Computed values

Q: What does HSE give for KAgO (I4/mmm)?
A: The calculated least direct gap is 2.94 eV.

Task: estimate the r²SCAN result for Mg3 Po1 S2 (Cmc2_1).
Answer: density 3.60 g/cm³, energy above competing phases 46 meV/atom and cohesive energy 3.53 eV/atom

Q: What does r²SCAN give for 3R-Y2Ni7?
A: The density is 7.86 g/cm³, the energy above competing phases is -5 meV/atom, the cohesive energy is 4.87 eV/atom and the states at Fermi level is 0.76 per eV per atom.

Q: What does r²SCAN give for Al2 Ge3 Sr3 (P-62m)?
A: The formation energy is -0.55 eV/atom.

Task: estimate the r2SCAN+rVV10 result for Cs2Cu2TiSe4 (P42/mcm).
Answer: density 5.20 g/cm³, energy above competing phases -61 meV/atom and cohesive energy 3.99 eV/atom

Task: estimate the HSE result for Ba1 Br4 Ra1 (P2_1/m).
Answer: calculated band gap 5.46 eV

Task: estimate the r2SCAN+U result for Sr2CrReO6 (I4/m).
Answer: formation energy -2.65 eV/atom

Q: What does HSE give for double perovskite Sr2MgWO6 (I4/m)?
A: The calculated least direct gap is 4.58 eV, the density is 6.45 g/cm³ and the energy above competing phases is -46 meV/atom.
In the lab, it shows an optical gap of 3.6 eV (onset of absorption, approximate).